CoIr2Al3 [P4/mmm, tetragonal] / r2SCAN meta-GGA / total magnetic moment per atom 0.00 μB per atom
BaLaAu2 [Pmn21, orthorhombic] / r2SCAN meta-GGA / CIE L* 75 / CIE a* -3 / CIELAB yellow-blue coordinate b* 24 / chroma (C*ab) 24
C10H12Br7Mo3S8 [P-1] / r2SCAN+rVV10 / shortest C–H bond length 1.09 Å / dNN(C–C) 1.37 Å / shortest C–S bond length 1.72 Å / shortest Mo–Br bond length 2.60 Å
BaTeSe [Imm2] / r2SCAN+rVV10 / N(EF) including spin-orbit coupling 0.20 per eV per atom
K2U2O7 [P21/c] / r2SCAN shifted to the HSE06 gap + spin-orbit coupling / refractive index nb at 589 nm 1.94 / refractive index nearly perpendicular to (100) at a wavelength of 589 nm 1.97 / principal index of refraction at λ = 589 nm with vibration direction 5° from c 1.99
Te17Se12 [P1, triclinic] / HSE06 hybrid DFT / calculated VBM–CBM gap 0.99 eV
LaMn3Ge2 [P63/mmc, hexagonal] / r2SCAN meta-GGA / heat of formation -0.49 eV atom⁻¹
C12H4B2Br2Cl4 [C2/c] / HSE06 hybrid DFT / calculated direct gap Eg^dir 2.69 eV / calculated fundamental gap including spin–orbit effects 2.69 eV
ScCu12 [I4/mmm] / r2SCAN meta-GGA (remark: metallic, and in good metals electrons carry most of the heat) / ratio of bulk modulus to shear modulus 2.88 / longitudinal sound velocity 5.08 km s⁻¹ / shear wave velocity 2.48 km s⁻¹ / mean sound velocity vm 2.78 km s⁻¹ / ΘD 357 K / minimum lattice thermal conductivity 1.0 W m-1 K-1
ZrTaB3 [Cmcm, orthorhombic] / r2SCAN meta-GGA / CIE L* 77 / CIE a* 0.00 / CIELAB yellow-blue coordinate b* 3 / chroma (C*ab) 3
CuAuZn6 [P-1, triclinic] / r2SCAN meta-GGA / Cu 3d partial density of states at the Fermi level per eV per Cu atom 0.055 / Au 5d partial density of states at the Fermi level per eV per Au atom 0.058 / Zn 3d partial density of states at the Fermi level per eV per Zn atom 0.006
SrCaZnSbP [Cmc21, orthorhombic] / r2SCAN+rVV10 / shortest Zn–P bond length 2.32 Å / shortest Zn–Sb bond length 2.60 Å / shortest Ca–P bond length 2.96 Å / shortest Sr–P bond length 3.10 Å